{"compound": "wurtzite GaN", "space_group": "P63mc", "system": "Mg on Ga's site next to Mn on Ga's site, charge -1, spin 2, about Cs symmetry, nucleus: Ga with 4 N at 1.93 to 1.95 Å, 3.18 Å from the atom with the most spin, mean of 2 alike", "method": "DD-PBE0 on HSE06 geometries", "quadrupole coupling eQVzz/h of ⁶⁹Ga [MHz]": -4.03, "net spin on the atom (in its Voronoi cell) [electrons]": 0.010}